r2SCAN+D3(BJ) predicts that Sn₂NbSSe₅ [P3m1] has a density of states within about 0.2 eV of the Fermi energy of 0.278 states/eV per atom. DFT (PBEsol) gives CuPdLa₂ [P4/mmm] a density of states within about 0.2 eV of the Fermi energy of 1.027 states/eV per atom, a mean Fermi velocity ⟨vF⟩ of 3.910 10⁵ m/s, an arithmetic mean of the Voigt and Reuss shear moduli of 14.50 GPa, an aggregate Young's modulus Y (VRH) of 40.52 GPa, a second-order elastic constant C11 of 88.34 GPa and a second-order elastic constant C12 of 57.59 GPa.